First-principles data

ordered WSe₁.₂₅Te₀.₇₅ (P3m1, trigonal), under uniaxial strain of +3% in the [11̄00] direction, other dimensions fixed by r²SCAN+rVV10 (remark: without LO-TO splitting) -> highest optical phonon frequency at Γ 295 cm-1
In3Al2AsSb4 (R3m), at 1.5 GPa by SevenNet-l3i5 (machine-learned potential) (remark: without LO-TO splitting) -> highest optical phonon frequency at Γ 335 cm-1
HfMoN (P4/nmm, tetragonal) by r²SCAN (remark: without LO-TO splitting) -> highest optical phonon frequency at Γ 582 cm-1
Cu₂NiP₄PtSr₄ (Imm2, orthorhombic) by MACE-MPA-0 (machine-learned potential) (remark: without LO-TO splitting) -> highest optical phonon frequency at Γ 286 cm-1